At the PBE level, the (11-20) surface of CuPt-ordered InGaSb2 (R3m) (6.8 Å film) shows a mean nearest-neighbor separation of 2.731 Å, a film thickness measured between the outermost atomic centers of 5.231 Å and a minimum distance between any two atoms of 2.670 Å.

At the PBE level, Zn substituting for Cu (ZnCu) in Ba2ClCuO2 (#166) (substitution level 1/4) (remark: doubtful: it includes the strain energy of another functional's geometry) shows a substitutional energy of 0.97 eV.

At the vdW-DF level, a two-dimensional (2D) nanosheet of Ga4S2SeTe (remark: doubtful) shows a CBM depth below vacuum of 3.82 eV.

At the PBEsol level, the (11-20) facet of Sc2V (#187) (11.7 Å thin film) shows a magnetic moment per atom of 0.50 μB per atom.

According to PBEsol, NiSiV (#216) (remark: doubtful) has an electronic DOS in a window of about ±0.4 eV centered on the Fermi energy of 0.998 states/eV per atom and a spin polarization near the Fermi level of 63.92 %.

According to PBEsol, CdMgO3Zn (#8) (remark: doubtful) has a static relative permittivity of 9.7.

At the r2SCAN level, Sb substituting for Ta (SbTa) in N2TaW (#25) (substitution level 1/8) shows an electronic DOS in a window of about ±0.4 eV centered on the Fermi energy of 0.310 states/eV per atom.

According to PBEsol, Sn substituting for Sb (SnSb) in a sheet of InSbSe2Te (25% Sn substitution) (remark: doubtful) has a workfunction of 5.17 eV.

At the r2SCAN+rVV10 level, the (110) facet of alpha-C2Gd (7.8 Å thin film) (remark: not the ground state; doubtful: it includes the strain energy of another functional's geometry) shows a surface energy σ of 0.90 J m-2.

At the PBE level, the (100) facet of Hg3In (#59) (5.7 Å thin film) shows a mean nearest-neighbor separation of 3.259 Å, a film thickness measured between the outermost atomic centers of 3.562 Å and a minimum distance between any two atoms of 3.230 Å.

According to PBE, ZrTa2C3 (Immm) has an electronic DOS in a window of about ±0.2 eV centered on the Fermi energy of 0.293 states/eV per atom.

At the PBE level, a neutral Ru vacancy defect (VRu) in CsCl-type RuSi (#221) (in the ruthenium-rich limit, using a cell of 32 atoms) (remark: doubtful: it includes the strain energy of another functional's geometry) shows an E_f of 1.93 eV.

At the PBE level, the (001) facet of rock salt OSr (#225) (15.6 Å thin film) shows an ionization potential of 3.58 eV.

According to r2SCAN, neutral Cu at an interstitial site (Cu_i) in BiKS2 (#166) (28-atom supercell) has a largest displacement magnitude among host-lattice atoms of 0.239 Å.

According to PBEsol, S substituting for N (SN) in BInNSb (#160) (substitution level 1/7) has a unit-cell parameter a of 3.672 Å, a cell parameter along the c axis of 18.20 Å, an average nearest-neighbor distance at the doped site of 1.928 Å and a per-atom volume change ΔV/V_0 of 3.707 %.

According to r2SCAN, a neutral O vacancy defect (VO) (next to 3 Al and 1 Cu) in AlCu2GaO4 (#12) (in-plane strain: +2.4% biaxial, plane: (10-10), cell size: 32 atoms, μ_i = μ_i(pure element)) (remark: doubtful: it includes the strain energy of another functional's geometry) has an E_f of 6.25 eV.